{"formula": "α-cristobalite SiO2(101) with 4.9 single silanols per nm²", "case": "band of the bend of OH bonded to Al and Hf (one mode per cell) at the reacting site after the step Hf-O-H* + AlMe3 → Hf-O-AlMe2* + CH4 (earlier: HfCl4 binds at O-H and loses Cl as HCl, then H2O replaces the grafted group's Cl with OH, releasing HCl (three times)), 1.6 nm² cell", "xc": "r2SCAN+rVV10", "remark": "not checked against measurements; the product may have lower forms", "out-of-plane IR intensity per cell [km/mol]": 110}